Computed values

RPBE//rev-vdW-DF2 run on reaction Ru(acac)2(CO)2* → Ru(acac)(CO)2* + acac* on Ru(10-15), acac: acetylacetonate (remark: the barrier may be far too high, as the path may not begin at the reactant's lowest pose; DFT didn't follow the whole path) finished: ETS − EIS, with the adsorbed reactant as initial state = 0.60 eV
r2SCAN with semicore states run on amorphous In-Zn oxide (In:Zn = 1:5), O atom (bonded to 4 Zn at 1.96 to 2.16 Å), defect-free, quenched sample 4 (remark: such values missed their lab check; a learned potential made the glass) finished: ¹⁷O quadrupole coupling constant (C_Q) = 2.27 MHz
r2SCAN on HSE06 geometries run on polar orthorhombic HfO2 in Pca2_1, #29, N(O)-N(O), charge +1, spin 1/2, on the O site with 3 Hf at a mean 2.10 Å and the O site with 3 Hf at a mean 2.10 Å, about C1 symmetry, nucleus: N with 1 N at 1.37 Å and 4 Hf at 2.17 to 2.90 Å, part of the defect, 1.37 Å from the atom with the most spin (remark: the electron may be partly the host's own) finished: net unpaired spin inside the atomic Voronoi polyhedron = 0.277 electrons
PW6B95-D3(BJ)//ωB97X-D3(BJ) run on the gas-phase ligand exchange Hf(CH3)2Cl2 + Al(CH3)3 → Hf(CH3)3Cl + Al(CH3)2Cl (remark: not checked against measurements) finished: enthalpy change from reactants to products at 298 K = 36.1 kJ/mol